* Sr3AsP (space group P3m1): r²SCAN (remark: doubtful: it relaxed to a cell whose proportions differ from the given one's by over 8%) energy of mixing from Sr3P2 and Sr3As2 in the P-3m1 structure 1.878 meV/atom